Computed values

compound; system; functional; remark; result
the reaction SiH4* → SiH3* + H* on Ru(0001) precovered with 11.8 F per nm²; 1.02 nm² cell; harmonic transition-state theory on rev-vdW-DF2; "this method missed its lab check on clean surfaces' barriers; an adsorbed state may be short-lived; the barrier may be too high, as the path starts above the reactants' lowest state; the layer rearranges into a higher form than its reference, and a lower one may exist; a lower path, on which other bonds change too, may exist; the barrier may be too low, as DFT didn't follow the whole path"; log10 of the reverse rate coefficient in s⁻¹ per surface site at 300 °C, for unit coverages of the reacting species 4.7
reaction Mo(PhEt)2* → Mo(PhEt)* + PhEt* on Mo(111); PhEt: ethylbenzene; harmonic transition-state theory on r2SCAN+rVV10//rev-vdW-DF2; the same calculation in rev-vdW-DF2 missed its lab check on barriers; "log10 of the reverse rate coefficient in s⁻¹ per surface site at 300 °C, for unit coverages of the reacting species -19.1; log10 of the reactive sticking coefficient at 300 °C 0.0"
Si(CH3)(CHCH2)(ads) → SiCHCH2(ads) + CH3(ads) on Al/Cu-terminated θ CuAl2(101); -; harmonic transition-state theory on optB88-vdW//rev-vdW-DF2; the same calculation in rev-vdW-DF2 missed its lab check on barriers; log10 of the reverse rate coefficient in s⁻¹ per surface site at 300 °C, for unit coverages of the reacting species 3.5
surface reaction SiH3Cl_ad → SiH2Cl_ad + H_ad on Si-terminated NiSi2(111) in the presence of 9.5 coadsorbed Cl per nm²; 1.15 nm² cell; harmonic transition-state theory on RPBE//rev-vdW-DF2; "the surface itself rearranges; the layer rearranges into a higher form than its reference, and a lower one may exist"; "log10 of the reverse rate coefficient in s⁻¹ per surface site at 300 °C, for unit coverages of the reacting species 4.7; log₁₀ of the reaction probability per gas-surface collision at 300 °C, without blocking by the layer -28.5"
reaction RhCp(CO)* → Rh(Cp)* + CO* on Rh(100); -; harmonic transition-state theory on r2SCAN+rVV10//rev-vdW-DF2; the same calculation in rev-vdW-DF2 missed its lab check on barriers; log10 of the reverse rate coefficient in s⁻¹ per surface site at 300 °C, for unit coverages of the reacting species 12.4
reaction Ni(cyclo[C(CHCH3)CHCHCHCH])* → Ni* + cyclo[C(CHCH3)CHCHCHCH]* on Ni/Si-terminated NiSi(010) (axes b < a < c); -; harmonic transition-state theory on optB88-vdW//rev-vdW-DF2; "the same calculation in rev-vdW-DF2 missed its lab check on barriers; the barrier may be far too high, as the path may not begin at the reactant's lowest pose; the path may not begin at the reactant's pose"; log10 of the reverse rate coefficient in s⁻¹ per surface site at 300 °C, for unit coverages of the reacting species 2.2